Calculated properties

[HSE06] Ta₃Nb₅C₄ (P3m1, no. 156), Hf_{Ta} (site 1 of 3), 1 in 12: density of states within about 0.4 eV of the Fermi level = 0.234 states/eV per atom